Measurements on LaScO3 (perovskite, Pnma) at ambient pressure find a density of 5.786 g/cm³ (from unit-cell volume). According to GGA-PBEsol, lanthanum scandium oxide in No. 187 (at 3 GPa) has a lattice constant a of 5.882 Å, a unit-cell parameter c of 2.977 Å, a crystallographic density Dx of 4.316 g cm⁻³, a mean nearest-neighbour distance of 2.191 Å, a minimum first-shell coordination distance d_min of La of 2.377 Å and a distance from lanthanum to the furthest atom in its first coordination sphere of 2.377 Å. According to AM05, TiRuNiAl in P4mm has a mean atomic volume of 13.1 Å^3/atom. At the GGA-PBEsol level, AuCu2In in No. 156 shows a density of states within about 0.2 eV of the Fermi energy of 0.264 states/eV per atom, a VRH shear modulus G of 24.86 GPa, a Hill Young's modulus EH of 69.72 GPa, an elastic stiffness constant C11 of 142.8 GPa, an elastic stiffness constant C12 of 111.1 GPa and an elastic stiffness constant C13 of 99.17 GPa. As measured, Ru (P63/mmc) has a Debye temperature of 600 K (0 K). According to GGA-PBEsol, hcp elemental ruthenium has an elastic Debye temperature θD of 575.1 K.